Calculated properties

Crystal	Case	Method	Remark	XPS chemical shift ΔE_b of the Zn 2p level relative to its mean in the defect-free film [eV]
amorphous mixed oxide of indium, gallium and zinc in the atomic proportions 3:1:2	Zn atom (neighbours O at 1.85, 1.89 and 1.96 Å; nearest metal Zn at 2.98 Å; 2.19 Å from the defect) at an O vacancy (charge +2; the missing O was bonded to 1 In and 2 Zn; nearest metals Zn at 2.2 Å, In at 2.6 Å, Zn at 2.9 Å, Zn at 3.2 Å and In at 3.2 Å)	HSE06 ΔSCF on r2SCAN geometries	not checked against measurements; a learned potential made the glass; without the cell's charged background, about 0.2 eV higher per unit of positive charge	0.85